Calculated properties

Formula	Symmetry	Method	Result
brownmillerite Sr2In2O5	Ima2	PBEsol	G 43 GPa; E-modulus 113 GPa
pyrochlore Lu2Sn2O7	-	r2SCAN	bulk modulus 192 GPa